Simulation summary

hexagonal ZrCrGe (P-62m); PET-OMat-S (machine-learned potential); formation energy: -0.5 eV per atom